orthorhombic CsOCN (Ima2) by r2SCAN -> rigidity modulus 8 GPa, Young modulus 21 GPa
orthorhombic GaCo6Mn5 (Cmmm) by r2SCAN -> rigidity modulus 121 GPa, Young modulus 302 GPa
Y3AlO6 (Cmc21) by r2SCAN -> rigidity modulus 71 GPa, Young modulus 184 GPa
SrMgO2 (P3121) by r2SCAN -> rigidity modulus 42 GPa, Young modulus 110 GPa
TiMo7 (P4/mmm) by r2SCAN -> rigidity modulus 109 GPa, Young modulus 285 GPa
hexagonal CaSr (P-6m2) by r2SCAN -> rigidity modulus 7 GPa, Young modulus 18 GPa
trigonal AlFe8Nb3 (P3m1) by r2SCAN -> rigidity modulus 87 GPa, Young modulus 220 GPa
Na3Pd (Fm-3m) by r2SCAN -> rigidity modulus 7 GPa, Young modulus 19 GPa
CaCd(CO3)2 (R-3) by r2SCAN -> rigidity modulus 34 GPa, Young modulus 92 GPa
orthorhombic Ga2InN3 (Cmc2_1) by r2SCAN -> rigidity modulus 90 GPa, Young modulus 232 GPa
rhombohedral InRbO2 (R-3m) by r2SCAN -> rigidity modulus 51 GPa, Young modulus 131 GPa
trigonal Ni2HgSe3 (P-3m1) by r2SCAN -> rigidity modulus 23 GPa, Young modulus 61 GPa